With DFT-r2SCAN, we obtain for the (110) surface of Hf2Ga [I4/mcm] (ending in 2 Hf over Hf) a work function of 3.51 eV.
With DFT-r2SCAN, we obtain for a (100)-oriented HfTiN surface [Cmmm] (Ti termination above Hf2N2) a work function of 3.62 eV.
With DFT-r2SCAN, we obtain for the (010) surface of Li2Nd2Ge3 [Cmcm] (ending in half a plane of Nd over 2 Ge) a work function of 2.14 eV.
Calculations on the (10-1) surface of Sc6C2NS3 [C2/m] (ending in 3 Sc over C2NS3) with DFT-r2SCAN yield a work function of 3.11 eV.
With DFT-r2SCAN, we obtain for a (001)-oriented Y2Hf2N3 surface [C2/m] (Hf termination above N) a work function of 3.74 eV.
Calculations on the (100) surface of TbAgAs2 [Pnma] (ending in half a plane of As over Tb) with DFT-r2SCAN yield a work function of 5.08 eV.
With DFT-r2SCAN, we obtain for a (100)-oriented rock-salt ScAs surface (ScAs termination above ScAs) a work function of 4.34 eV.
Calculations on a (111)-oriented CaLaSb4 surface [Cmmm] (Sb termination above Sb and CaLa) with r2SCAN+rVV10 yield a work function of 4.25 eV.
Calculations on the (001) surface of La2Y3Pd2 [C2/m] (ending in Y over Pd) with DFT-r2SCAN yield a work function of 3.04 eV.
Calculations on a (100)-oriented ZrTi4N surface [C2/c] (half a plane of Zr termination above Ti) with DFT-r2SCAN yield a work function of 3.61 eV.
With DFT-r2SCAN, we obtain for a (110)-oriented Sc3Zn3O surface [Fd-3m] (half a plane of Zn termination above 2 Sc) a work function of 3.27 eV.
Calculations on a (101)-oriented CuMg6ZnO8 surface [P4/mmm] (half a plane of Mg2O2 termination above CuMgO2) with DFT-r2SCAN yield a work function of 3.48 eV.
Calculations on a (001)-oriented LaCoSb2 surface [P4/nmm] (2 Sb termination above La) with DFT-r2SCAN yield a work function of 5.08 eV.
Calculations on a (101)-oriented Cu2GaAlTe4 surface [I-42m] (Te termination above Cu, Te and Al) with r2SCAN+rVV10 yield a work function of 5.45 eV.
With DFT-r2SCAN, we obtain for a (321)-oriented Y2BiO5 surface [P21/c] (3 O (out of Y2O10) termination above YBi, Y2O7 (out of Y2O10) and YBi) a work function of 5.40 eV.
Calculations on a (100)-oriented La5Si4 surface [P41212] (Si termination above La, La and 2 La) with DFT-r2SCAN yield a work function of 3.06 eV.
Calculations on a (101)-oriented EuCr2As2 surface [I4/mmm] (As termination above Cr) with DFT-r2SCAN yield a work function of 4.52 eV.
With DFT-r2SCAN, we obtain for a (20-1)-oriented FeCr2Te4 surface [C2/m] (Te termination above Cr) a work function of 4.76 eV.
With DFT-r2SCAN, we obtain for a (011)-oriented Ba2AgSi3 surface [Fddd] (Ag termination above Si) a work function of 2.73 eV.
With DFT-r2SCAN, we obtain for a (10-10)-oriented Ti6AlSi surface [P-6m2] (2 Ti termination above TiAl) a work function of 3.56 eV.
With DFT-r2SCAN, we obtain for the (100) surface of YRuGa3 [Pm-3m] (ending in 4 Ga over YRu2) a work function of 3.92 eV.
Calculations on the (0001) surface of ScCo3Si2 [P6/mmm] (ending in ScSi2 over 3 Co) with DFT-r2SCAN yield a work function of 4.65 eV.
With DFT-r2SCAN, we obtain for a (011)-oriented NbFeGe surface [Amm2] (half a plane of Fe termination above Ge) a work function of 4.30 eV.
Calculations on a (10-11)-oriented Nb3VS6 surface [P6322] (S termination above S, Nb, S and V) with DFT-r2SCAN yield a work function of 4.72 eV.
Calculations on a (221)-oriented TiTa3N4 surface [Pm-3m] (TiTaN2 termination above Ta2N2) with DFT-r2SCAN yield a work function of 4.50 eV.
Calculations on a (001)-oriented FePt5 surface [Cmmm] (FePt2 termination above 3 Pt) with DFT-r2SCAN yield a work function of 5.25 eV.
With DFT-r2SCAN, we obtain for the (101) surface of ErIrSi [Pnma] (ending in Er2Si over Ir) a work function of 3.03 eV.
Calculations on a (001)-oriented Sc2RuIn surface [P4/mmm] (Sc termination above Ru) with DFT-r2SCAN yield a work function of 2.92 eV.
With DFT-r2SCAN, we obtain for a (10-11)-oriented ErNi4B surface [P6/mmm] (Ni termination above Ni and 2 Ni) a work function of 4.59 eV.
With DFT-r2SCAN, we obtain for the (211) surface of RhAs3 [Im-3] (ending in half a plane of Rh over As) a work function of 4.66 eV.
Calculations on a (110)-oriented CeCr2Al20 surface [Fd-3m] (half a plane of CrAl termination above 2 Al) with DFT-r2SCAN yield a work function of 4.26 eV.
With r2SCAN+rVV10, we obtain for a (001)-oriented SrSbAs surface [P21/m] (Sb termination above Sb) a work function of 5.12 eV.